First-principles data

Sn3V2O8 [C2], sheet, 2 layers by rev-vdW-DF2 -> E_vac − E_CBM 3.71 eV
Cs2MoTlF6 [Fm-3m], (110) surface, 13.5 Å film by LDA -> E_vac − E_CBM 2.13 eV
B4 magnesium oxide, (11-20) surface, 5.0 Å thick film by LDA -> E_vac − E_CBM 2.99 eV; vs expt.: MgO (Fm-3m): electron affinity 0.85 eV
Pt4Se3S3Te2, 2D form by PBE (remark: doubtful) -> E_vac − E_CBM 4.50 eV